- Na3V(BO3)(PO4) (P21/m): r2SCAN+U theoretical min. direct gap 1.76 eV
- La3MgFe8 (R3m): DFT (r2SCAN) theoretical energy band gap 0.0 eV
- CaSnN2 (R-3m): r2SCAN shifted to the HSE06 gap RI (long-wavelength limit) 2.48, electronic dielectric constant 6.16, n at 589 nm 2.60, Δn (long-wavelength limit) 0.109, double refraction for 589 nm light 0.116, Abbe number Vd 16
- V2AuN (R-3m): DFT (r2SCAN) electric field gradient (EFG) Vzz at vanadium nuclei 0.11 ×10²¹ V/m², electric field gradient asymmetry η at the vanadium nucleus 0.00, magnitude of e²qQ/h at the V site 0.141 MHz, highest V NQR frequency 0.030 MHz, electric field gradient (EFG) Vzz at nitrogen nuclei -0.34 ×10²¹ V/m², electric field gradient asymmetry η at the nitrogen nucleus 0.00